Simulation summary

orthorhombic In2IrLa (Cmcm) by DFT-r2SCAN → crystal density 9.96 g/cm^3, E_hull (compound itself excluded from the hull) -10 meV per atom, atomisation energy per atom 4.66 eV per atom, DOS at E_F 0.46 per eV per atom
rhombohedral OTi3 (R-3c), no spin by DFT-r2SCAN → crystal density 4.88 g/cm^3, atomisation energy per atom 5.74 eV per atom, DOS at E_F 0.434 per eV per atom
orthorhombic Ba2Bi2Pb (Immm) by DFT-r2SCAN → crystal density 7.59 g/cm^3, E_hull (compound itself excluded from the hull) 1 meV per atom, atomisation energy per atom 3.17 eV per atom, DOS at E_F 0.38 per eV per atom
cubic AsPdS (P213) by DFT-r2SCAN → crystal density 6.59 g/cm^3, E_hull (compound itself excluded from the hull) -50 meV per atom, atomisation energy per atom 3.72 eV per atom, DOS at E_F 0.48 per eV per atom
monoclinic HfO8W2 (C2/c) by DFT-r2SCAN → crystal density 7.96 g/cm^3, E_hull (compound itself excluded from the hull) 32 meV per atom, atomisation energy per atom 6.78 eV per atom
FeRh3Al4 (P4/mmm) by DFT-r2SCAN → crystal density 7.58 g/cm^3, E_hull (compound itself excluded from the hull) 13 meV per atom, atomisation energy per atom 5.34 eV per atom, DOS at E_F 0.15 per eV per atom
tetragonal Nb5W3 (P4/mmm) by DFT-r2SCAN → crystal density 12.33 g/cm^3, E_hull (compound itself excluded from the hull) 15 meV per atom, atomisation energy per atom 7.04 eV per atom, DOS at E_F 0.85 per eV per atom
hexagonal CoHf9W4 (P63/mmc) by DFT-r2SCAN → crystal density 14.52 g/cm^3, E_hull (compound itself excluded from the hull) 16 meV per atom, atomisation energy per atom 6.82 eV per atom, DOS at E_F 0.93 per eV per atom
orthorhombic Ba3RhZn2 (Cmcm) by DFT-r2SCAN → crystal density 5.28 g/cm^3, E_hull (compound itself excluded from the hull) 36 meV per atom, atomisation energy per atom 2.68 eV per atom, DOS at E_F 0.70 per eV per atom
hcp Hf (P63/mmc) by DFT-r2SCAN → crystal density 13.32 g/cm^3, E_hull (compound itself excluded from the hull) 0 meV per atom, atomisation energy per atom 6.43 eV per atom, DOS at E_F 0.62 per eV per atom; vs experiment: density 13.09 g/cm³ (hcp, 293 K), cohesive energy 6.35 eV per atom (0 K)
ZrNbCu (P4/nmm) by DFT-r2SCAN → crystal density 7.83 g/cm^3, E_hull (compound itself excluded from the hull) 33 meV per atom, atomisation energy per atom 5.40 eV per atom, DOS at E_F 0.84 per eV per atom
monoclinic CdCu2GeSeTe3 (Cm) by r2SCAN+rVV10 → crystal density 5.99 g/cm^3, E_hull (compound itself excluded from the hull) 24 meV per atom, atomisation energy per atom 3.21 eV per atom